hybrid DFT (HSE06) predicts that a B–vacancy defect pair (BC–VC) in 4H-silicon carbide (P6_3mc) (4H polytype, charge 0, spin 1/2, on the quasi-cubic site of C and the quasi-cubic site of C, about C1 symmetry, nucleus: C with 4 Si at 1.86 to 1.90 Å, 1.86 Å from the atom with the most spin) has an isotropic ¹³C hyperfine coupling a of 20.1 MHz, an axial ¹³C hyperfine coupling b (A∥ = a + 2b) of 2.96 MHz, a net spin on the atom (in its Voronoi cell) of 0.032 electrons, a net s spin on the atom (in its PAW sphere) of 0.003 electrons and a net p spin on the atom (in its PAW sphere) of 0.014 electrons.